Simulation summary

formula & space group & functional & density of states within about 0.4 eV of the Fermi level [states/eV per atom] \\
\hline
Pt$_{2}$S$_{2}$SeTe & No. 6 & PBE+D3(BJ) & 0.243 \\